First-principles data

r²SCAN + T-matrix and Boltzmann transport predicts that V on Ge's site in diamond-cubic Ge (space group Fd-3m) (charge -1, 2 unpaired electrons, no free-carrier scattering, 1e20 defects/cm³, 300 K, relaxation-time approximation) (remark: this method missed its lab check on dopants that give free carriers; leaves out scattering by the defect's spin or reorientation) has a 50% accumulation frequency of the lattice thermal conductivity of 1.1 THz and a Λph at 50% cumulative κph of 470 nm.
PBEsol (partly with r²SCAN force constants) + T-matrix and Boltzmann transport predicts that C-site S in beta-SiC (q = +2, defect density 1×10²⁰ cm⁻³, RTA at 300 K, without phonon-carrier scattering) (remark: the same calculation in r2SCAN missed its lab check on dopants that give free carriers; the defect's scattering is probably a little low; may not be converged in the phonon mesh) has a 50% accumulation frequency of the lattice thermal conductivity of 3.7 THz and a Λph at 50% cumulative κph of 910 nm.
PBEsol (partly with r²SCAN force constants) + T-matrix and Boltzmann transport gives C on O's site in α-Al2O3 (space group R-3c) (charge -2, no free-carrier scattering, 1e20 defects/cm³, 300 K, relaxation-time approximation) (remark: the same calculation in r2SCAN missed its lab check on dopants that give free carriers; the defect's scattering is probably a little low; the change in the bonds probably reaches beyond the atoms calculated) a 50% accumulation frequency of the lattice thermal conductivity of 4.3 THz and a Λph at 50% cumulative κph of 58 nm.
PBEsol (partly with r²SCAN force constants) + T-matrix and Boltzmann transport gives Hf on a lattice site in diamond (C) (1e20 neutral defects per cm³ at 300 K, in the relaxation time approximation) (remark: the same calculation in r2SCAN missed its lab check; from a small supercell, whose images affect the defect strongly) a 50% accumulation frequency of the lattice thermal conductivity of 13 THz and a Λph at 50% cumulative κph of 100 nm.
HSE06 (partly with r²SCAN force constants) + T-matrix and Boltzmann transport predicts that a vacancy on B's site in BN (space group F-43m) (charge -3, no free-carrier scattering, 1e20 defects/cm³, 300 K, relaxation-time approximation) (remark: the same calculation in r2SCAN missed its lab check on dopants that give free carriers; the defect's scattering is probably a little low; a lower structure may have been missed; this charge state may not be the stable one) has a 50% accumulation frequency of the lattice thermal conductivity of 7.2 THz and a Λph at 50% cumulative κph of 460 nm.
HSE06 (partly with r²SCAN force constants) + T-matrix and Boltzmann transport predicts that Ga-site vanadium in ZnInGaO4 (zinc indium gallium oxide) (space group R3m) (ordered cell, defect charge +2, defect density 1e20 cm⁻³, relaxation time approximation at 300 K, scattering by free carriers not included) (remark: the same calculation in r2SCAN missed its lab check on dopants that give free carriers; the defect's scattering is probably a little low; the real, disordered material conducts heat much less well) has a 50% accumulation frequency of the lattice thermal conductivity of 1.7 THz and a Λph at 50% cumulative κph of 200 nm.
r²SCAN + T-matrix and Boltzmann transport predicts that Mg-site Au in MgO (magnesium oxide) (space group Fm-3m) (defect charge +1, spin moment 2 μB, concentration 1·10²⁰ cm⁻³, RTA solution at T = 300 K, neglecting scattering by free electrons and holes) (remark: this method missed its lab check on dopants that give free carriers; the defect's scattering is probably a little low; leaves out scattering by the defect's spin or reorientation) has a 50% accumulation frequency of the lattice thermal conductivity of 7.2 THz and a Λph at 50% cumulative κph of 20 nm.